Computed values

Y8GeAs4S3 (space group R-3m), neutral B interstitial, 32-atom cell; r2SCAN+SOC; density of states within about 0.4 eV of the Fermi energy: 0.232 states/eV per atom
ordered Hf<sub>0.2</sub>Zr<sub>0.8</sub>C (space group C2/m), neutral Zr vacancy (site 2 of 2), 30 atoms per supercell; HSE06; density of states within about 0.4 eV of the Fermi energy: 0.270 states/eV per atom
Y<sub>3</sub>InO (space group P6<sub>3</sub>/mmc); r2SCAN; density of states within about 0.4 eV of the Fermi energy: 0.811 states/eV per atom
La<sub>4</sub>SnAsS<sub>2</sub> (space group P2/m), neutral La vacancy (next to 1 As, 3 S and 2 Sn), 32 atoms per supercell; r2SCAN+SOC; density of states within about 0.4 eV of the Fermi energy: 0.340 states/eV per atom
IrO<sub>2</sub> (space group Pa-3), substitutional Cd on the Ir site, with 25% cadmium; r2SCAN; density of states within about 0.4 eV of the Fermi energy: 0.532 states/eV per atom
Hf3CN2 (space group P-1); optB88-vdW; density of states within about 0.4 eV of the Fermi energy: 0.260 states/eV per atom
Au<sub>12</sub>Cu<sub>3</sub>Zn (space group P4/mmm), neutral Cu-on-Au antisite defect (site 5 of 5), 32 atoms per supercell; optPBE-vdW; density of states within about 0.4 eV of the Fermi energy: 0.295 states/eV per atom
TiMo<sub>5</sub>Ge<sub>2</sub> (space group P-4m2), neutral Mo vacancy (next to 2 Ti), 32 atoms per supercell; r2SCAN; density of states within about 0.4 eV of the Fermi energy: 0.513 states/eV per atom